DFT results

r2SCAN meta-GGA run on Heusler SmAg2In finished: R at λ = 450 nm = 47 %, R at λ = 550 nm = 58 %, R at λ = 633 nm = 54 %, R at λ = 650 nm = 53 %
r2SCAN meta-GGA run on NaPd2Ge2 (space group I4/mmm) finished: R at λ = 450 nm = 53 %, R at λ = 550 nm = 52 %, R at λ = 633 nm = 60 %, R at λ = 650 nm = 60 %
r2SCAN meta-GGA run on orthorhombic Ba3Pd4Sn4 (space group Immm) finished: R at λ = 450 nm = 41 %, R at λ = 550 nm = 59 %, R at λ = 633 nm = 61 %, R at λ = 650 nm = 61 %
r²SCAN+rVV10 run on monoclinic Y4AgTe2Se (space group P2/m) finished: R at λ = 450 nm = 26 %, R at λ = 550 nm = 32 %, R at λ = 633 nm = 36 %, R at λ = 650 nm = 37 %
r2SCAN meta-GGA run on hexagonal Nb3B2As (space group P6_3/mmc) finished: R at λ = 450 nm = 48 %, R at λ = 550 nm = 51 %, R at λ = 633 nm = 50 %, R at λ = 650 nm = 50 %
r2SCAN meta-GGA run on Pd4PtAu7 (space group P-3m1) finished: R at λ = 450 nm = 57 %, R at λ = 550 nm = 61 %, R at λ = 633 nm = 66 %, R at λ = 650 nm = 66 %
r2SCAN meta-GGA run on tetragonal LaPd3B (space group P4mm) finished: R at λ = 450 nm = 49 %, R at λ = 550 nm = 49 %, R at λ = 633 nm = 56 %, R at λ = 650 nm = 56 %
r2SCAN meta-GGA run on hexagonal Li3Sc3SnGe2 (space group P-62m) finished: R at λ = 450 nm = 52 %, R at λ = 550 nm = 52 %, R at λ = 633 nm = 51 %, R at λ = 650 nm = 52 %
r2SCAN meta-GGA run on orthorhombic Li4Pr3Ge4 (space group Immm) finished: R at λ = 450 nm = 44 %, R at λ = 550 nm = 43 %, R at λ = 633 nm = 45 %, R at λ = 650 nm = 46 %
r2SCAN meta-GGA run on delta-Ni3Sb finished: R at λ = 450 nm = 38 %, R at λ = 550 nm = 49 %, R at λ = 633 nm = 56 %, R at λ = 650 nm = 57 %
r2SCAN meta-GGA run on Au4GaSn (space group Cmc21) finished: R at λ = 450 nm = 74 %, R at λ = 550 nm = 78 %, R at λ = 633 nm = 79 %, R at λ = 650 nm = 80 %
r2SCAN meta-GGA run on orthorhombic Mg6Ag2Al (space group Immm) finished: R at λ = 450 nm = 84 %, R at λ = 550 nm = 84 %, R at λ = 633 nm = 84 %, R at λ = 650 nm = 84 %